Simulation summary

Task: estimate the MACE-MPA-0 (machine-learned potential) result for HfGe2SiO8 (space group Pmmn).
Answer: V/N 10.0 Å3/atom

Task: estimate the DFT-PBEsol result for TaW7 intermetallic (space group C2/m, no. 12) (+1.6% axial strain in the [100] direction).
Answer: density of states N(E) averaged over approximately EF ± 0.2 eV 0.395 states/eV per atom, E_strained − E_unstrained 4.112 meV atom⁻¹ and uniaxial stress (tension positive) 5.330 GPa

Task: estimate the DFT (r2SCAN) result for copper niobium antimonide (CuNb2Sb3) (space group P-4m2, no. 115).
Answer: V/N 19.8 Å3/atom

Q: What does r²SCAN+rVV10 give for HgSnSeTe (space group P4/mmm, no. 123)?
A: The V/N is 27.2 Å3/atom.

Task: estimate the optPBE-vdW result for sigma-Ta2Al (+1% uniaxial deformation along [100], cell otherwise fixed).
Answer: density of states N(E) averaged over approximately EF ± 0.4 eV 0.648 states/eV per atom

Task: estimate the PET-OMat-S (machine-learned potential) result for AlW4 (space group I4/m).
Answer: V/N 15.9 Å3/atom

As measured, unstrained ZnO (zinc blende, F-43m) has a band gap of 3.27 eV.
Q: What does DFT (r2SCAN) give for zinc-blende ZnO ([110], [001] shear strain component = +3.38%)?
A: The calculated minimum direct band gap is 1.085 eV.

Task: estimate the hybrid DFT (HSE06) result for TaTi2Cr4Mo (space group Pmmm).
Answer: density of states N(E) averaged over approximately EF ± 0.2 eV 0.744 states/eV per atom